{"formula": "WMoO6", "sg": "P-1", "case": "no spin", "xc": "r2SCAN", "atomic volume [Å^3/atom]": 13.4}
{"formula": "O6 Pt2 Sn1", "sg": "C2/m", "xc": "HSE06", "atomic volume [Å^3/atom]": 13.3}
{"formula": "Ni2Al3Si", "sg": "P-4m2", "case": "(112) surface, no spin", "xc": "r2SCAN", "specific surface energy [J m-2]": 1.70}
{"formula": "PbHfV2O8", "sg": "P-1", "xc": "r2SCAN+U", "bulk modulus K [GPa]": 111}
{"formula": "Cl1 In1 S4 Sb2", "sg": "C2/m", "xc": "r2SCAN+rVV10", "total (electronic + ionic) dielectric constant": 40.3}
{"formula": "Hf1 N4 Sc3", "sg": "Cmmm", "xc": "r2SCAN, from the Fermi surface", "mean plasma frequency [eV]": 5.16}
{"formula": "Cs2Rb2Se", "sg": "R-3m", "xc": "r2SCAN", "ΔEf [eV per atom]": -0.71}
{"formula": "Ag2AuIrS4", "sg": "Pbam", "case": "temperature: 300", "xc": "HSE06", "HSE06 BTE lattice thermal conductivity κL in the best-conducting direction at 300 K [W m⁻¹ K⁻¹]": 17.13, "average isotopically pure lattice thermal conductivity at 300 K (BTE, HSE06) [W m⁻¹ K⁻¹]": 9.84, "proportion of heat-carrying phonon scattering due to 4-phonon interactions at 300 K (Peierls-Boltzmann equation, HSE06 hybrid functional) [%]": 18.1, "phonon mean free path at which the normalized cumulative κL reaches 0.5 (BTE with HSE06, T = 300 K) [nm]": 38.5, "lattice contribution to the a-axis thermal conductivity at 300 K (HSE06 + BTE) [W m⁻¹ K⁻¹]": 7.34, "κ_lat along the b axis at 300 K from the phonon Boltzmann equation in HSE06 [W m⁻¹ K⁻¹]": 4.60}
{"formula": "Ca3Ta2O8", "sg": "I41/a", "xc": "r2SCAN", "atomic volume [Å^3/atom]": 13.1}
{"formula": "B6 C1 Li1", "sg": "Amm2", "xc": "HSE06", "theoretical direct gap Eg^dir [eV]": 2.45, "ρ_calc [g cm⁻³]": 2.31, "E_hull (compound itself excluded from the hull) [meV atom⁻¹]": 76}
{"formula": "Au1 Rb1 Te2 Zn1", "sg": "Pbcm", "case": "temperature: 300", "xc": "Boltzmann equation in PET-MAD, on a structure that the potential relaxed and DFT didn't", "κC/(κP + κC) at 300 K (phonon BTE, ML potential) [%]": 27.99, "fraction of the scattering of heat-carrying phonons arising from four-phonon (4ph) processes at 300 K in a Boltzmann transport calculation with a machine learning interatomic potential (MLIP) [%]": 21.6, "phonon mean free path at 50% cumulative lattice thermal conductivity at 300 K (BTE, machine-learning potential) [nm]": 5.8, "BTE-calculated a-axis lattice thermal conductivity κL at T = 300 K using a machine learning potential (MLP) [W m⁻¹ K⁻¹]": 0.50, "BTE-calculated LTC along the b axis at 300 K using a machine-learning force field (MLFF) [W m⁻¹ K⁻¹]": 0.21, "MLIP-based BTE lattice thermal conductivity along c at 300 K [W m⁻¹ K⁻¹]": 0.44}
{"formula": "magnesium nitride (Mg₃N₂)", "sg": "Ia3̄", "xc": "AMSET without the carriers' screening of phonons (r2SCAN's bands fitted to HSE06's, with spin-orbit coupling)", "p-type carrier mobility at 900 K computed with AMSET [cm²/Vs]": 1, "peak thermoelectric power factor (PF) for holes calculated with AMSET at 900 K [μW/(cm K²)]": 6.0, "Seebeck coefficient calculated with AMSET at 900 K and a hole concentration of 10¹⁹ cm⁻³ [μV K⁻¹]": 652, "peak p-type ZT at 900 K with an assumed lattice thermal conductivity": 0.50, "hole mobility μh at 900 K along the second-highest-mobility axis (AMSET) [cm²/Vs]": 1, "Fröhlich scattering rate for holes in the pristine material at 900 K [per ps]": 263.7}
{"formula": "MgTi6In", "sg": "Fm-3m", "xc": "PBEsol", "net magnetic moment μ [μ_B/atom]": 0.00}
{"formula": "Cu1 Nb3 O8", "sg": "P1̄", "xc": "r2SCAN", "ΔEf [eV per atom]": -2.57}
{"formula": "O7 Ti1 V2", "sg": "Pbca", "xc": "r2SCAN+U", "elastic shear modulus [GPa]": 37, "E [GPa]": 89}
{"formula": "Al3 Hg1 Ni2", "sg": "R3̄m", "xc": "r2SCAN", "theoretical band gap [eV]": 0.00}
{"formula": "Ag2 Mn1 O6 Te1", "sg": "P3̄1c", "xc": "r2SCAN", "theoretical direct gap Eg^dir [eV]": 1.08, "theoretical fundamental gap including spin–orbit effects [eV]": 1.04}
{"formula": "Se10 Sn4 Y9", "sg": "Cm", "xc": "r2SCAN", "ρ_calc [g cm⁻³]": 5.63, "E_hull (compound itself excluded from the hull) [meV atom⁻¹]": 71, "E_coh per atom [eV per atom]": 4.99, "N(EF) [per eV per atom]": 0.24}
{"formula": "Cu4 Ge4 Li7 Mg1", "sg": "P4̄3m", "xc": "r2SCAN+rVV10", "photon-energy span of the optically clear window above the lowest-lying plasmon mode [eV]": 0.48, "photon-energy span of the hyperbolic band [eV]": 0.00, "chroma": 56, "color coordinate L*": 47, "a* value": 51, "CIE b*": -25}
{"formula": "RbNaNb2Se4", "sg": "P-3m1", "case": "start: r²SCAN, carriers: electrons", "xc": "G0W0@r2SCAN", "G0W0 electron effective mass along the lightest direction [m_e]": 0.57, "maximum eigenvalue of the G0W0 electron effective mass tensor [m_e]": 1.33, "assured electron density-of-states effective mass (G0W0) [m_e]": 2.90, "Nv*K* (electrons, G_0W_0)": 8.1, "assured electron Fermi-surface complexity factor Nv*K* at the G₀W₀ level": 6.9}
{"formula": "Hf2GeO6", "sg": "P42/mnm", "xc": "HSE06", "theoretical direct gap Eg^dir [eV]": 4.32, "theoretical fundamental gap including spin–orbit effects [eV]": 4.33, "ρ_calc [g cm⁻³]": 8.48, "E_hull (compound itself excluded from the hull) [meV atom⁻¹]": 92}
{"formula": "RhO2", "sg": "I4/m", "xc": "r2SCAN+rVV10", "current spin polarization P (majority minus minority) [%]": 0.00, "rms Fermi velocity [10⁵ m/s]": 1.40, "smallest unscreened plasma frequency for any polarisation direction [eV]": 0.80, "product of bulk resistivity and electron mean free path [10⁻¹⁶ Ω m²]": 67.0, "(ρλ)_min (best transport axis) [10⁻¹⁶ Ω m²]": 39.9, "(ρλ)_max (worst axis) [10⁻¹⁶ Ω m²]": 101.5}
{"formula": "Ta5C4S2", "sg": "R-3m", "xc": "r2SCAN+D4", "net magnetic moment μ [μ_B/atom]": 0.00}
{"formula": "CoNi8", "sg": "I4/mmm", "xc": "r2SCAN", "atomic volume [Å^3/atom]": 10.5}